monoclinic HfO2, Ta_i defect by r2SCAN meta-GGA (remark: the spin is unsure; a lower state may be missing) => m_loc(Ta), q = +4, PAW-sphere projection 0.49 Bohr magnetons, m_loc(Ta), q = +2, PAW-sphere projection 0.45 Bohr magnetons, m_loc(Ta), q = 0, PAW-sphere projection 0.31 Bohr magnetons